First-principles data

Within LC-ωPBE, Zn3Se2Te (Imm2) ((001) biaxial strain, ε = -3%) is found to have a calculated E_g^dir of 6.696 eV. MoPt5 (Cmmm) was studied in DFT-PBEsol (remark: without LO-TO splitting), where its highest optical phonon frequency at Γ equals 202 cm⁻¹.